Simulation summary

According to MS-PBEl, K$_2$InGaTe$_4$ (space group I$\bar{4}$) (I-4 order with 33% unlike pairs) (remark: doubtful: it includes the strain energy of another functional's geometry) has a ΔE relative to the I$\bar{4}$ ordered structure (100% unlike pairs) of 0.636 meV atom⁻¹. According to r2SCAN, AgAlGeO$_4$ (space group C2) has a ΔE relative to the I$\bar{4}$ ordered structure (100% unlike pairs) of 20.89 meV atom⁻¹. According to WC, KNaCdSnS$_4$ (space group I$\bar{4}$) (I-4 order with 33% unlike pairs) (remark: doubtful: it includes the strain energy of another functional's geometry) has a ΔE relative to the I$\bar{4}$ ordered structure (100% unlike pairs) of 117.0 meV atom⁻¹. According to HSE06, NaAgGaAlO$_4$ (space group I$\bar{4}$) (I-4 order with 33% unlike pairs) (remark: doubtful: it includes the strain energy of another functional's geometry) has a ΔE relative to the I$\bar{4}$ ordered structure (100% unlike pairs) of -1.242 meV atom⁻¹. At the PET-MAD-S 1.6 (machine-learned potential) level, CaAgAsS4 (space group I-4) (I-4 order with 78% unlike pairs) (remark: doubtful: the cells may differ in a second way, such as a distortion that only some of them made, so their differences needn't come from the stated change) shows a ΔE relative to the I$\bar{4}$ ordered structure (100% unlike pairs) of -19.89 meV atom⁻¹. According to HSE06, NaAlSiO$_4$ (space group C2) has a ΔE relative to the I$\bar{4}$ ordered structure (100% unlike pairs) of 41.23 meV atom⁻¹. At the LDA level, KGaSiS$_4$ (space group C2) (remark: doubtful: it includes the strain energy of another functional's geometry) shows a ΔE relative to the I$\bar{4}$ ordered structure (100% unlike pairs) of 30.93 meV atom⁻¹.